Computed values

Calculations on rutile-type rhodium dioxide with DFT-r2SCAN yield an integrated solar absorptance A_sol of an optically flat surface of 64 % and a light transmittance τ_v of a layer of thickness 200 nm under daylight illumination of 2 %.
Calculations on Mg₄Pt₅ZnGe₅ in I4̄, no. 82 with DFT-r2SCAN yield an integrated solar absorptance A_sol of an optically flat surface of 25 %, a quasi-static Q_LSPR (−ε_1/ε_2) at 633 nm of 2.54, a reflectance at 633 nm of 83 %, a light transmittance τ_v of a layer of thickness 10 nm under daylight illumination of 57 %, a reflectance contrast between polarisations at 633 nm of 1 points and an E_p,mid/E_p,max of the three principal plasma energies of 0.98.
Calculations on Lu₂RuCF₂ in Immm, no. 71 with r²SCAN+rVV10 yield an integrated solar absorptance A_sol of an optically flat surface of 58 %, a quasi-static Q_LSPR (−ε_1/ε_2) at 633 nm of 0.00, a reflectance at 633 nm of 37 % and a reflectance contrast between polarisations at 633 nm of 12 points.
Calculations on Hf₂S (dihafnium sulfide) in P6₃/mmc, no. 194 with DFT-r2SCAN yield an integrated solar absorptance A_sol of an optically flat surface of 48 %, a quasi-static Q_LSPR (−ε_1/ε_2) at 633 nm of 0.00, a reflectance at 633 nm of 50 %, a light transmittance τ_v of a layer of thickness 10 nm under daylight illumination of 33 %, a reflectance contrast between polarisations at 633 nm of 4 points and a mean imaginary relative permittivity ε″ due to interband transitions in the 800–2500 nm range of 26.1.
Calculations on BaRhPd in Imma with DFT-r2SCAN yield an integrated solar absorptance A_sol of an optically flat surface of 47 %, a quasi-static Q_LSPR (−ε_1/ε_2) at 633 nm of 0.00, a reflectance at 633 nm of 53 %, a light transmittance τ_v of a layer of thickness 10 nm under daylight illumination of 29 %, a reflectance contrast between polarisations at 633 nm of 6 points and a mean imaginary relative permittivity ε″ due to interband transitions in the 800–2500 nm range of 25.6.
With DFT-r2SCAN, we obtain for KCdSn₃ in I4mm, no. 107 an integrated solar absorptance A_sol of an optically flat surface of 43 %, a quasi-static Q_LSPR (−ε_1/ε_2) at 555 nm of 0.00, a reflectance at 555 nm of 43 %, a light transmittance τ_v of a layer of thickness 10 nm under daylight illumination of 31 %, a reflectance contrast between polarisations at 555 nm of 13 points and an E_p,mid/E_p,max of the three principal plasma energies of 1.
Calculations on Rb2Au3Tl in Pmma with DFT-r2SCAN yield an integrated solar absorptance A_sol of an optically flat surface of 48 %, a quasi-static Q_LSPR (−ε_1/ε_2) at 633 nm of 0.14, a reflectance at 633 nm of 56 %, a light transmittance τ_v of a layer of thickness 10 nm under daylight illumination of 28 %, a reflectance contrast between polarisations at 633 nm of 14 points and an E_p,mid/E_p,max of the three principal plasma energies of 0.67.
Calculations on Ta₄ReP₅ in I4/m, no. 87 with DFT-r2SCAN yield an integrated solar absorptance A_sol of an optically flat surface of 34 %, a quasi-static Q_LSPR (−ε_1/ε_2) at 532 nm of 0.34, a reflectance at 532 nm of 60 % and a light transmittance τ_v of a layer of thickness 10 nm under daylight illumination of 19 %.
With DFT-r2SCAN, we obtain for LiZnGa in P63/mmc an integrated solar absorptance A_sol of an optically flat surface of 27 %, a quasi-static Q_LSPR (−ε_1/ε_2) at 300 nm of 1.86, a reflectance at 300 nm of 78 % and a light transmittance τ_v of a layer of thickness 10 nm under daylight illumination of 19 %.
With DFT-r2SCAN, we obtain for Hf2MoB6 in R-3m an integrated solar absorptance A_sol of an optically flat surface of 41 %, a quasi-static Q_LSPR (−ε_1/ε_2) at 633 nm of 0.00, a reflectance at 633 nm of 52 %, a reflectance contrast between polarisations at 633 nm of 2 points and an E_p,mid/E_p,max of the three principal plasma energies of 1.